First-principles data

Calculations on the (11-20) surface of HfPdNiAl in P63mc (10.4 Å film) with DFT-r2SCAN yield an electronic density of states near the Fermi level (within about 0.2 eV) of 0.601 states/eV per atom. Calculations on the point defect As(Sn) in cubic Zr3Sn in Pm-3m (on 1 of 8 sublattice sites) with DFT-HSE06 yield a ΔE_sub of -0.16 eV. With DFT-r2SCAN, we obtain for the (110) surface of CrCo4 in I4/m (3.9 Å film) (remark: doubtful) a specific surface energy of 2.76 J m⁻². Calculations on a neutral Cu interstitial in AuCu6Sn5 in P-6m2 (36-atom cell) with DFT-PBEsol yield an electronic density of states near the Fermi level (within about 0.4 eV) of 0.360 states/eV per atom. Calculations on ZnIn4Sb4Se in Cm with DFT-HSE06 yield a calculated E_g of 0.24 eV. Calculations on Mg substituting for Mn (site 1 of 2) in Mn2FeCoN4 in I-4 (1 in 8) with DFT-r2SCAN yield an electronic density of states near the Fermi level (within about 0.4 eV) of 0.618 states/eV per atom. Calculations on the (010) surface plane of orthorhombic Au6CuAl2 in Fmmm (11.2 Å slab) with WC (remark: doubtful: it includes the strain energy of another functional's geometry) yield a specific surface energy of 0.86 J m⁻². With DFT-r2SCAN, we obtain for the (101) surface plane of tetragonal FePt5Zn4 in P4/mmm (11.1 Å slab) a mean NN distance of 2.591 Å, a slab thickness between the outermost nuclei of 10.52 Å and a min. internuclear distance of 2.539 Å. Calculations on the (010) surface plane of monoclinic BeZnS2 in Cm (3.6 Å slab) with DFT-PBEsol yield a calculated minimum direct band gap of 3.633 eV. Calculations on the (11-20) surface plane of rhombohedral ordered Mg0.8Zn0.2Se in R3m (6.2 Å slab) with N12-SX yield a conduction band minimum below the vacuum level of 2.82 eV. Calculations on the (100) surface plane of orthorhombic CsAc2F7 in Cmmm (11.6 Å slab) with DFT-HSE06 yield a VBM depth below vacuum of 8.76 eV. Calculations on the (100) surface plane of orthorhombic LiO3 in Imm2 (5.4 Å slab) with PET-MAD-S 1.6 (machine-learned potential) yield a specific surface energy of 0.28 J m⁻².